{"formula": "Ni₂AgGe", "sg": "P4/mmm, tetragonal", "xc": "N12", "remark": "doubtful: it relaxed to a cell whose proportions differ from the given one's by over 8%", "lowest zone-center optical phonon frequency (negative if imaginary) [cm^-1]": -31.31}
{"formula": "TiVCSi", "sg": "P3̄m1, trigonal", "xc": "rSCAN", "DOS within ~0.2 eV of EF [states/eV per atom]": 0.409}
{"formula": "BaLa₂SnO₆", "sg": "R3, rhombohedral", "xc": "DFT (r2SCAN)", "static dielectric constant": 18}
{"formula": "PdNiSn₄", "sg": "P4/mmm, tetragonal", "xc": "PET-OMat-S (machine-learned potential)", "lowest zone-center optical phonon frequency (negative if imaginary) [cm^-1]": 55.53}
{"formula": "ZrTe", "sg": "P6̄m2, hexagonal", "case": "uniaxial strain ε = +0.75% along [112̄0]", "xc": "DFT-PBEsol", "lowest zone-center optical phonon frequency (negative if imaginary) [cm^-1]": 207.4}
{"formula": "K₃Na₆AsP₂", "sg": "Immm, orthorhombic", "xc": "DFT (r2SCAN)", "average volume per atom [Å^3/atom]": 24}
{"formula": "La₃Y₃Li₃Mg₂Al", "sg": "Imm2, orthorhombic", "xc": "DFT (r2SCAN)", "remark": "without LO-TO splitting", "ω_max(Γ) [cm^-1]": 290}
{"formula": "Mg₂Ir₂Al", "sg": "Immm, orthorhombic", "xc": "MACE-MPA-0 (machine-learned potential)", "B0 [GPa]": 121}
{"formula": "Mo₃As₂P", "sg": "P6̄2c, hexagonal", "xc": "hybrid DFT (HSE06)", "average volume per atom [Å^3/atom]": 15}
{"formula": "GaCl₂Br", "sg": "C2/m, monoclinic", "case": "pressurized to 1.5 GPa", "xc": "PBEsol+D3(BJ)", "average volume per atom [Å^3/atom]": 25}
{"formula": "Ta₂TiCo₉", "sg": "P3̄m1, trigonal", "case": "under biaxial strain of +3% in the (0001) plane", "xc": "DFT (r2SCAN)", "perpendicular strain ε⊥ along the (0001) normal [%]": -1.569}
{"formula": "CdIn₂Se₂Te₂", "sg": "C2, monoclinic", "xc": "SCAN+rVV10", "average volume per atom [Å^3/atom]": 32}
{"formula": "InZrPd₂", "sg": "P4/mmm, tetragonal", "xc": "hybrid DFT (HSE06)", "calculated E_gap [eV]": 0.0, "experiment": "InZrPd2 (Heusler, Fm-3m): band gap = 0 eV (a metal, no gap)"}
{"formula": "MoRuAu", "sg": "Fmm2, orthorhombic", "xc": "MACE-MPA-0 (machine-learned potential)", "highest Gamma-point phonon wavenumber of the calculated cell [cm^-1]": 177.3}
{"formula": "YScZr", "sg": "I4mm, tetragonal", "xc": "MS-PBEl", "DOS within ~0.2 eV of EF [states/eV per atom]": 1.615, "average Fermi velocity [10⁵ m/s]": 2.214}
{"formula": "Ti₄Ru₃Cu", "sg": "Pmmm, orthorhombic", "xc": "HSE12s+SOC", "calculated E_gap [eV]": 0.0}
{"formula": "Cs2AuAs", "sg": "Cmcm", "xc": "DFT (r2SCAN)", "remark": "doubtful", "average high-frequency dielectric constant": 6.343, "mean long-wavelength refractive index": 2.519}
{"formula": "RbCdInCl₆", "sg": "P312, trigonal", "xc": "hybrid DFT (HSE06)", "calculated Eg (direct) [eV]": 5.054}
{"formula": "LaTaN₂S", "sg": "P4mm, tetragonal", "xc": "DFT-PBEsol", "elastic stiffness coefficient c33 [GPa]": 118.5, "elastic stiffness coefficient c44 [GPa]": 30.21, "Hill-averaged Poisson ratio": 0.311, "longitudinal wave speed cL in a polycrystal [km s⁻¹]": 4.986, "transverse sound velocity vt of the polycrystalline aggregate [km s⁻¹]": 2.613, "Debye temperature (elastic) [K]": 334.9}
{"formula": "Ta₄NbMo₂", "sg": "Cmmm, orthorhombic", "xc": "RPA@r2SCAN", "formation enthalpy [eV atom⁻¹]": 0.1}
{"formula": "BaCaIn₂N₂", "sg": "Imma, orthorhombic", "xc": "WC", "DOS within ~0.4 eV of EF [states/eV per atom]": 0.203}
{"formula": "Ba2LaTaO6", "sg": "C2/m", "case": "-3% biaxial strain in the (001) plane", "xc": "evGW0@r2SCAN", "calculated E_gap [eV]": 5.2}
{"formula": "CsKYInCl₆", "sg": "R3, rhombohedral", "xc": "DFT (r2SCAN)", "static dielectric constant": 11}
{"formula": "RuCuAl₂", "sg": "Fm3̄m, cubic", "xc": "DFT (r2SCAN)", "DOS within ~0.2 eV of EF [states/eV per atom]": 0.375, "average Fermi velocity [10⁵ m/s]": 7.284, "Voigt–Reuss–Hill shear modulus [GPa]": 61.99, "E_Hill [GPa]": 166.8, "elastic stiffness coefficient c11 [GPa]": 210.9, "elastic stiffness coefficient c12 [GPa]": 163.7}
{"formula": "RbNbF₃", "sg": "Pm3̄m, cubic", "case": "constrained to the RbVF₃ lattice", "xc": "hybrid DFT (HSE06)", "remark": "doubtful: the cells may be in different spin or electronic states, so their differences needn't come from the stated change", "highest Gamma-point phonon wavenumber of the calculated cell [cm^-1]": 563.9}
{"formula": "RbAlS₂", "sg": "Ama2, orthorhombic", "xc": "hybrid DFT (HSE06)", "calculated E_gap [eV]": 4.2}
{"formula": "CaLuS₂", "sg": "P4/mmm, tetragonal", "xc": "DFT-PBEsol", "B0 [GPa]": 87}
{"formula": "MgYIn₂O", "sg": "P4/mmm, tetragonal", "xc": "hybrid DFT (HSE06)", "DOS within ~0.4 eV of EF [states/eV per atom]": 0.386, "highest Gamma-point phonon wavenumber of the calculated cell [cm^-1]": 367.9}
{"formula": "Cr₃Si", "sg": "Pm3̄n, cubic", "case": "under biaxial strain of -2% in the (111) plane", "xc": "PET-OMAD-S (machine-learned potential)", "strain-induced change in total energy [meV per atom]": 13.95, "average in-plane stress (tensile positive) [GPa]": -10.50}
{"formula": "Ni2AuCd", "sg": "P4/mmm", "xc": "HSE12s", "lowest zone-center optical phonon frequency (negative if imaginary) [cm^-1]": 76.66}
{"formula": "La₄Au₃Li", "sg": "P4/mmm, tetragonal", "xc": "DFT-PBEsol", "lowest zone-center optical phonon frequency (negative if imaginary) [cm^-1]": 28.24}
{"formula": "BaAu₅", "sg": "P6/mmm, hexagonal", "xc": "PET-OMat-S (machine-learned potential)", "formation enthalpy [eV atom⁻¹]": -0.5}